Task: estimate the r²SCAN+rVV10 result for CaTi2S5 in C2 (remark: doubtful: it includes the strain energy of another functional's geometry).
Answer: formation energy per atom -1.6 eV per atom

Q: What does r²SCAN+D3(BJ)-ATM give for HgB2Si8N8 in #164?
A: The formation energy per atom is 1.2 eV per atom.

Q: What does DFT-PBEsol give for NiAs-type beryllium telluride?
A: The formation energy per atom is 0.1 eV per atom.

Q: What does PET-MAD-S 1.6+D3(BJ) (machine-learned potential) give for HgGaI4 (mercury gallium iodide) in #2?
A: The formation energy per atom is -0.7 eV per atom.

Q: What does MACE-MPA-0 (machine-learned potential) give for the Mo-Ni-Al compound MoNi2Al in #123?
A: The formation energy per atom is -0.3 eV per atom.

Task: estimate the PET-MAD-S 1.6 (machine-learned potential) result for Sc4Al2CN in #164.
Answer: formation energy per atom -0.9 eV per atom

Q: What does r²SCAN+rVV10+SOC give for HfZr5Ga3N3 (hafnium zirconium gallium nitride) in #8?
A: The formation energy per atom is -1.3 eV per atom.

Q: What does DFT-r2SCAN give for strontium metavanadate (SrV2O6) in #12?
A: The formation energy per atom is -2.8 eV per atom.

Task: estimate the PET-OMat-S+D3(BJ) (machine-learned potential) result for Mg2SnGeN4 in #31.
Answer: formation energy per atom -0.6 eV per atom

Task: estimate the SevenNet-0 (machine-learned potential) result for Sb3GaS4Te2 in #8.
Answer: formation energy per atom -0.2 eV per atom

Q: What does PET-MAD-S 1.6 (machine-learned potential) give for RbAuTe (rubidium gold telluride) in #194?
A: The formation energy per atom is -0.8 eV per atom.

Task: estimate the r²SCAN-L result for the Ag-Al compound Ag8Al in #139.
Answer: formation energy per atom 0.0 eV per atom

Q: What does MS-B86bl give for Hf3BC3 in #123?
A: The formation energy per atom is -0.8 eV per atom.

Q: What does DFT-r2SCAN give for Nb4B2SnGe in P-6m2?
A: The formation energy per atom is -0.5 eV per atom.

Task: estimate the r²SCAN+D4 result for K2LiAgThO4 in Cm.
Answer: formation energy per atom -2.2 eV per atom

Q: What does SevenNet-l3i5 (machine-learned potential) give for YFeSi (yttrium iron silicide) in #129?
A: The formation energy per atom is -0.7 eV per atom.